First-principles data

WF₆/β-Si₃N₄(0001) adsorption system, bare surface, coverage 0.67 per nm², reacted: split into WF4 (on N and Si) and 2 × F (on Si), 2 W-F bonds opened by HSE06-D3//r²SCAN+rVV10 (remark: not checked against measurements; the surface is metastable, as it has a lower form) -> reactive adsorption energy E_ads vs. gas-phase adsorbate (more negative = stronger binding) -6.90 eV